At the rev-vdW-DF2//r2SCAN+rVV10 level, the reaction O-H* + HfCl4 → O-HfCl3* + HCl (first ligand exchange) on hydroxylated monoclinic ZrO2(-111), with 2.3 terminal OH, 2.3 bridging OH and 2.3 H2O per nm² (in-plane supercell area of 1.33 nm²) (remark: not checked against measurements) shows an energy of the separated products relative to the separated reactants of -1.59 eV, an energy of the adsorbed products relative to the separated reactants, prior to desorption of -1.90 eV and a desorption energy E_des of the gaseous product of 0.31 eV.

At the PBE0-D3(BJ) level, gaseous GeCl2(CO) shows a dipole moment of the molecule, μ of 2.75 D, a HOMO energy, E_HOMO of -7.92 eV, a calculated H-L gap of 5.67 eV, a zero-point vibrational correction of 22.4 kJ mol⁻¹, an absolute entropy at 298 K (standard state) of 377 J/(mol K) and a harmonic IR peak position of the most intense band of 362 cm-1.

At the transition-state theory on optB88-vdW//r2SCAN+rVV10 level, the reaction Ru(dmbd)(CO)3 → Ru(dmbd)(CO)2* + CO* (Ru(dmbd)(CO)3 = tricarbonyl(2,3-dimethylbutadiene)ruthenium) at a full inhibitor layer of ethanol (bound by EtOH → C2H5O* + ½ H2; 4.7 per nm²) on clean Cu(111) surface (10 Pa gas pressure, 1.48 nm² cell) (remark: not checked against measurements; from a constrained structure, not a true saddle; the inhibitors move aside, over an unknown barrier; the product can fall back, so it assumes a further step that takes 1 s; with estimated vibrations) shows a common logarithm of the net per-site reaction rate in s⁻¹ at 150 °C, competition from other reactions ignored of -25.2, a common logarithm of the net per-site reaction rate in s⁻¹ at 250 °C, competition from other reactions ignored of -23.6 and a common logarithm of the net per-site reaction rate in s⁻¹ at 350 °C, competition from other reactions ignored of -22.4.

At the r²SCAN level, an O atom (bonded to 2 In and 2 Zn; 2.90 Å from the defect) at an O vacancy holding two H (charge 0; as two H on metals; the missing O was bonded to 4 In; nearest metals In at 2.1 Å, In at 2.2 Å, In at 2.2 Å, In at 2.3 Å and Zn at 3.5 Å) in amorphous indium-zinc oxide (1:1 In:Zn) (remark: not checked against measurements; a learned potential made the glass; with the core hole its sign may differ) shows an initial-state O 1s core-level binding energy shift relative to the O average in the defect-free film of -0.27 eV and a defect-induced initial-state shift in the O 1s binding energy of the same atom of -0.03 eV.

According to HSE06//r2SCAN+rVV10, the reaction Cl(surface) + HF(g) → F(surface) + HCl(g) on Si(100)-(2×1) passivated with one Cl per dimer atom, in which 1.7 Cl/nm² have been swapped for F (surface area of 1.18 nm² per cell) (remark: r2SCAN+rVV10 missed its lab check on metals) has a mean energy of reaction for building up this coverage from zero of -0.21 eV and a mean ΔE_rxn from 0.8 nm⁻² up to this coverage of -0.21 eV.

At the ωB97M-V//r2SCAN+rVV10 level, the reaction Zr* + 4 F* + PMe3(g) → Zr vacancy + ZrF4(PMe3)(g) at a top Zr atom (originally bonded to 6 F) on β-ZrF4(-111) (1.80 nm² cell) (remark: not checked against measurements) shows an overall reaction energy, normalized per atom removed of 1.88 eV.

According to PBE0-D3(BJ), gaseous CH3N(CH3)CHO has a shortest C-H bond length of 1.090 Å, a longest C–H bond distance of 1.10 Å, a shortest C-N bond length of 1.350 Å, a longest C–N bond distance of 1.44 Å and a C–O distance of 1.21 Å.

At the HSE06 on r2SCAN geometries level, an O atom (bonded to 2 In and 1 Ga at 1.86 to 2.20 Å) in amorphous InGaZnO4 (quenched sample no. 8, free of defects) (remark: such values missed their lab check; a learned potential made the glass) shows a ¹⁷O C_Q of 5.07 MHz.

According to B2GP-PLYP-D3(BJ)//ωB97X-D3(BJ), the gas-phase dissociative electron attachment e⁻ + MoCp(NH2)2 → Mo(NH2)2⁻ + Cp (remark: not checked against measurements; a ground state's spin is unsure; spin-contaminated) has a reaction threshold energy from thermochemistry at 0 K of 3.15 eV.

According to LAK on r2SCAN geometries, the 12 Ga atoms in amorphous InGaZnO_x (In/Ga/Zn molar ratio 1/1/4) (quenched sample no. 4, free of defects) (remark: such values missed their lab check; a learned potential made the glass) has an absolute gallium-71 quadrupolar coupling C_Q averaged over all gallium atoms of 15.6 MHz.

At the transition-state theory on r2SCAN on r2SCAN+rVV10 geometries level, one Kr atom in OSG (SiCOH) with two methyl groups per three Si atoms (modeled as Si27C18O45H54) (remark: not checked against measurements; the glass is a bond-switching model; uncertain by an order of magnitude or more; a real film may be far more permeable; in some cells one of the path's saddles is unconfirmed, so the barrier may be too low) shows a common logarithm of the infinite-dilution permeability in mol m⁻¹ s⁻¹ Pa⁻¹ at T = 25 °C (median of 5 supercells) of -22.2, a common logarithm of the infinite-dilution permeability in mol m⁻¹ s⁻¹ Pa⁻¹ at T = 200 °C (median of 5 supercells) of -19.1 and a common logarithm of the infinite-dilution permeability in mol m⁻¹ s⁻¹ Pa⁻¹ at T = 400 °C (median of 5 supercells) of -17.6.

At the RPBE on rescaled r2SCAN geometries level, a pair of substitutional platinum atoms on the Ni sublattice of nickel silicide NiSi (No. 62) (MnP-type structure, 96-site supercell, pair separation 2.82 Å, lattice-site separation 2.69 Å, 2 shared host neighbors) (remark: not checked against measurements) shows a binding energy Eb (positive values indicate an attractive interaction) of -0.023 eV.